DFT results

Task: estimate the r2SCAN+rVV10 result for Si3O3(PO4)2 [P1].
Answer: energy of formation -2.73 eV/atom

Task: estimate the r2SCAN meta-GGA result for GaPtRhFe₃ [Imm2, orthorhombic].
Answer: energy of formation -0.34 eV/atom

Q: What does r2SCAN meta-GGA give for Ta₁₂Na₅N₂₀ [C2/m, monoclinic]?
A: The energy of formation is -1.13 eV/atom.

Task: estimate the r2SCAN meta-GGA result for HgIn2SnS6 [I41/amd].
Answer: energy of formation -0.58 eV/atom

Q: What does r2SCAN meta-GGA give for BaAgScSe3 [Cmcm]?
A: The energy of formation is -1.65 eV/atom.

Task: estimate the r2SCAN meta-GGA result for Ga₁₀ZnPdTi₄ [Pmmm, orthorhombic].
Answer: energy of formation -0.43 eV/atom

Q: What does r2SCAN meta-GGA give for W₃ScN₆ [C2/m, monoclinic] (spin-restricted)?
A: The energy of formation is -0.66 eV/atom.

Q: What does r2SCAN+rVV10 give for TcSn₃AlHg₄Ag₇Te₈Se₈ [P1, triclinic]?
A: The energy of formation is -0.18 eV/atom.

Q: What does r2SCAN+rVV10 give for GdSc22CrTe12S24 [Pmm2]?
A: The energy of formation is -1.88 eV/atom.

Task: estimate the r2SCAN meta-GGA result for Sm3BeAlO7 [P63].
Answer: energy of formation -3.50 eV/atom

Task: estimate the r2SCAN meta-GGA result for Ga₂BeSiN₄ [I4̄, tetragonal].
Answer: energy of formation -0.98 eV/atom

Q: What does r2SCAN meta-GGA give for Zn₂PN₃ [Cmc2₁, orthorhombic]?
A: The energy of formation is -0.55 eV/atom.

Task: estimate the HSE06 hybrid DFT result for TeSe₂O₆ [P2₁/c, monoclinic].
Answer: energy of formation -0.68 eV/atom

Q: What does r2SCAN meta-GGA give for ZnSi3C2N2 [P-4m2]?
A: The energy of formation is -0.56 eV/atom.

Q: What does r2SCAN meta-GGA give for PrTlF₄ [Pnma, orthorhombic]?
A: The energy of formation is -3.58 eV/atom.

Task: estimate the r2SCAN meta-GGA result for Na4Mg4RhBi3 [C2/m].
Answer: energy of formation -0.35 eV/atom

Task: estimate the r2SCAN meta-GGA result for LiHgZn3InS6 [Pm].
Answer: energy of formation -0.87 eV/atom

Task: estimate the HSE06 hybrid DFT result for Ge2Si11 [Pnma].
Answer: energy of formation 0.02 eV/atom

Q: What does r2SCAN+rVV10 give for Au₂ZnSiS₄ [P4̄2c, tetragonal]?
A: The energy of formation is -0.42 eV/atom.

Task: estimate the r2SCAN meta-GGA result for Ni₂Y₃ [C2/m, monoclinic].
Answer: energy of formation -0.30 eV/atom

Q: What does r2SCAN+rVV10 give for MgPS₃F [R3̄, rhombohedral]?
A: The energy of formation is -1.21 eV/atom.

Task: estimate the HSEsol result for Zn₃₅OTe₂₇S₇ [P1, triclinic].
Answer: energy of formation -0.64 eV/atom

Q: What does r2SCAN meta-GGA give for Cu₄LaBa [P6/mmm, hexagonal]?
A: The energy of formation is -0.09 eV/atom.

Q: What does r2SCAN meta-GGA give for BaTi4O9 [Pmmn]?
A: The energy of formation is -3.39 eV/atom.

Task: estimate the r2SCAN+rVV10 result for Hf₃₂Rb₇Cl₃₉ [C2/m, monoclinic].
Answer: energy of formation -1.63 eV/atom

Task: estimate the r2SCAN+rVV10 result for V₂Ta₃AgO₁₃ [R3̄c, rhombohedral].
Answer: energy of formation -2.65 eV/atom

Q: What does r2SCAN+rVV10 give for AlKTeSe [C2/c, monoclinic]?
A: The energy of formation is -1.09 eV/atom.

Task: estimate the HSE06 hybrid DFT result for Nb₄AuLa₁₁O₂₈ [P1, triclinic].
Answer: energy of formation -3.19 eV/atom

Task: estimate the r2SCAN meta-GGA result for BiCa₂Br [C2/c, monoclinic].
Answer: energy of formation -1.51 eV/atom

Task: estimate the HSE06 hybrid DFT result for BiRhO3 [Pnma].
Answer: energy of formation -1.00 eV/atom

Task: estimate the r2SCAN meta-GGA result for V₃NbO₁₀ [P2₁, monoclinic].
Answer: energy of formation -2.57 eV/atom

Task: estimate the r2SCAN+D4 result for SbS2 [C2/m].
Answer: energy of formation -0.25 eV/atom